| formula | symmetry | theory | fluorine 2p occupation number per atom | barycentre of the filled part of the F 2p band referenced to the valence band edge E<sub>v</sub> [eV] |
|---|---|---|---|---|
| C13H17FO2 | C2 | r2SCAN+rVV10 | 5.2 | -5.50 |